At the r2SCAN level, a Zn atom (bonded to 4 O; 3.92 Å from the defect) at an O vacancy with one H 2.1 Å away (charge -1; as H on metal; the missing O was bonded to 2 In and 2 Zn; the metals nearest to the vacant site are Zn at 1.7 Å, In at 2.0 Å, Zn at 2.3 Å, In at 2.6 Å and Zn at 2.6 Å) in amorphous In-Zn-O with In:Zn = 1:3 (remark: such values missed their lab check; a learned potential made the glass; it may ionize in a larger cell; metals trap two of the electrons, and in HSE06 such forms are almost never as stable as charge +1) shows a quadrupole coupling C_Q of ⁶⁷Zn of -28.3 MHz and a field-gradient asymmetry η of 0.53.

According to rev-vdW-DF2, a van der Waals heterostructure of monolayer PtS2 on polar monolayer Ga2Te3 (α-In2Se3 structure) (2×2 on √3×√3 cells, rotated by 30°, the polar layer strained to fit, the polar layer's dipole away from PtS2, which lies on its sixfold side) (remark: not checked against measurements; rough, as the gap is nearly or fully closed) has a calculated band gap of 0.09 eV.

According to ωB97M-V//ωB97X-D3(BJ), gaseous V(OH)(OEt)2 (name: diethoxo(hydroxo)vanadium) (remark: not checked against measurements) has an adiabatic ionization energy of 6.91 eV.

At the ωB97M(2) with measured sublimation enthalpies and rev-vdW-DF2's formation energy of the solid level, the reaction 5 Ni(dmap)2(g) + 13 Al(C2H5)3(g) → Ni5Al3(s) + 10 Al(C2H5)2(dmap)(g) + 19/2 C2H4(g) + 19/2 C2H6(g) (dmap: 1-dimethylamino-2-propoxide) (remark: the same calculation in ωB97M-V missed its lab check) shows a reaction enthalpy at 298 K of -20.75 eV.

According to r2SCAN+rVV10, the band of the free N-H stretch of hydrogen-bonded NH2 bonded to Hf and Si (one mode per cell) at the reacting site after the step N-H* + Hf(NMe2)4 → N-Hf(NMe2)3* + HNMe2 on NH2/NH-terminated β-Si3N4(10-10) (4.5 NH2 nm⁻², 4.5 NH nm⁻²) (1.3 nm² cell) (remark: such values missed their lab check in r2SCAN+rVV10; the product may have lower forms; rough for a hydrogen-bonded group) has an anharmonic wavenumber (Morse estimate) of 3298 cm-1.

According to rev-vdW-DF2, an acetylacetonate (acac) adlayer on Rh(100) (1.16 nm² cell, acac: acetylacetonate) has a work function (3.4 per nm²) of 3.39 eV, a mean Bader charge per adsorbate (3.4 per nm²) of -0.78 e, a work function (4.3 per nm²) of 4.34 eV and a mean Bader charge per adsorbate (4.3 per nm²) of -0.52 e.

According to r2SCAN-D4//ωB97X-D3(BJ), the reaction of VOCl3 with CH3OH to form VO(CH3O)Cl2 and HCl in the gas phase (remark: the same calculation in ωB97M-V missed its lab check on transition metals' reaction enthalpies) has a reaction enthalpy at 298 K of -25.5 kJ/mol.

According to r2SCAN, an In atom (with a share of the trapped electrons; neighbours O at 2.27, 2.31 and 2.37 Å; nearest metal Zn at 3.00 Å; 2.82 Å from the defect) at interstitial H (charge -1; as a hydroxyl; nearest metals Ga at 2.3 Å, Zn at 2.4 Å, Zn at 2.5 Å, Zn at 2.6 Å and In at 2.6 Å) in InGaZnO4 (amorphous, quench rate = 3 K/ps) (remark: a learned potential made the glass; it may ionize in a larger cell; metals trap two of the electrons, and in HSE06 such forms are almost never as stable as charge +1) has a gain of s electrons in the atom's sphere (relative to the same atom without the defect) of 0.32.

At the ωB97M-V//ωB97X-D3(BJ) level, gaseous MoO2H(iPr-amd) (name: (N,N'-diisopropylacetamidinato)hydridodioxomolybdenum) (remark: not checked against measurements) shows a vertical ionization energy of 8.48 eV, an adiabatic ionization energy (the cation is rearranged) of 6.18 eV, an adiabatic electron affinity of 1.09 eV and an anion vertical detachment energy of 2.34 eV.

According to transition-state theory with Eckart tunneling on PBE0-D3(BJ)//ωB97X-D3(BJ), the gas-phase ligand exchange Rh(C2H4)2(acac) + SiH2Cl2 → Rh(C2H4)2Cl + SiH2ClOC(CH3)(CHC(CH3)(O)) (acac: acetylacetonate) (remark: not checked against measurements) has a log10 of the rate constant in cm³ molecule⁻¹ s⁻¹ (100 °C, high-pressure limit) of -24.2, a log10 of the rate constant in cm³ molecule⁻¹ s⁻¹ (200 °C, high-pressure limit) of -22.4, a log10 of the rate constant in cm³ molecule⁻¹ s⁻¹ (300 °C, high-pressure limit) of -21.1 and a log10 of the rate constant in cm³ molecule⁻¹ s⁻¹ (400 °C, high-pressure limit) of -20.2.

At the r2SCAN on r2SCAN+rVV10 geometries level, an N atom (bonded to 2 C and Si) of intact adsorbed (di-sec-butylamino)silane on clean (111) surface of copper (coverage 1.14 per nm²) shows a Bader charge of N (ground state) of -1.50 e, a Bader charge of N (with the core hole, counting its charge) of -1.31 e and an adsorbate's gain of Bader electrons with the core hole (which overstates the charge transfer) of 0.61.

At the r2SCAN+rVV10 level, a shorted capacitor of polar (Pca21) Hf0.5Zr0.5O2 (001) between RuAl(110) electrodes (8 cation planes thick, ordered alloy, CsCl-type RuAl strained to fit the film, abrupt single-domain model, polarization counted from cubic fluorite, with 1/2 F added for each outermost cation at its top interface, at the top electrode) (remark: this method missed its lab check; includes any change in the interface's bonding) shows a change in the electron barrier on polarization switching (pointing away from the electrode minus toward it) of -0.65 eV and an effective screening length of -0.049 Å.

At the DD-PBE0 on r2SCAN geometries level, an extra Ga atom in amorphous Ga2O3 (charge +1, Fermi level at mid-gap, mean over cells' lowest sites) (remark: not checked against measurements; a learned potential made the glass; charge or spin leaves the guest in some cells; an electronic state is unsure) shows a solution energy (against a free Ga atom) of -3.81 eV.

At the HSE06 on r2SCAN geometries level, bulk InSb (F-43m) in which 3.12% of the antimony sites are occupied by tellurium (impurity density 4.5×10²⁰ cm⁻³) (periodic array of neutral dopants, at the undoped r2SCAN+rVV10 lattice, no spin-orbit coupling) (remark: not checked against measurements; the sampled k-points may miss some valleys) shows a Fermi level above the conduction band edge (undoped host with as many electrons in jellium) of 0.973 eV.

According to HSE06, Sn_In defect near the interface between amorphous Al2O3 and the amorphous In3GaZn2O8 beneath it (2.4 Å into the amorphous In3GaZn2O8 from interface 1, at a site bonded to 5 O) (remark: one site in one model; shallow levels aren't counted) has a stable charge across the gap of amorphous In3GaZn2O8 of 1 e.

According to r2SCAN, a palladium interstitial in MgZn3Se4 in P-43m, no. 215 (an ordered alloy) (remark: the spin is unsure; a lower state may be missing) has a unpaired electrons (charge +1) of 1, a unpaired electrons (charge 0) of 0.0 and a local moment on the Pd atom (charge +1, in its PAW sphere) of 0.53 μB.